formula; space group; system; experimental value; method; remark; theoretical band gap [eV]
Ba₃SbClBr₂; P4/mmm, tetragonal; -; -; DD-r2SCANH; -; 2.1
Cs5CuBi2; R-3m; (11-20) surface, 16.1 Å film; -; r2SCAN+rVV10; -; 0.4
Co₂Si(110) surface; Pnma, orthorhombic; 5.8-Å-thick slab; bulk Co2Si (Pnma): band gap = 0 eV (metallic, no gap); PBEsol+DMFT; -; 0.0
Pt₂CoFe(010) surface; Cm, monoclinic; 6.7-Å-thick slab; -; PBEsol; -; 0.0
IrNi3CuAl5; P4mm; (110) surface, 8.2 Å film; -; HSE06; -; 0.0
ZnMnCr₂F₈; C2/m, monoclinic; -; -; HSE06; not the ground state; 3.1
tetragonal FeSi₂(101) surface; -; 9.5-Å-thick slab; bulk FeSi2 (Cmce): band gap = 0.88 eV (thermal gap extrapolated to 0 K, intrinsic resistivity); HSE06; -; 0.0
Al₂Fe₅MnNb₄; Amm2, orthorhombic; -; -; MS1; -; 0.0
Pd₃Co₃Fe(010) surface; Imm2, orthorhombic; 8.9-Å-thick slab; -; HSE06; -; 0.0
Sn₄CuNi₂(10-11) surface; R-3m, rhombohedral; 10.7-Å-thick slab; -; HISS; -; 0.0
Ru5Co; R32; (10-10) surface, 6.6 Å film; -; HSE06; -; 0.0
Cu₂MgSiS₄; I-42m, tetragonal; -; Cu2MgSiS4 (orthorhombic, Pmn21): band gap = 3.2 eV; PBEsol; -; 1.6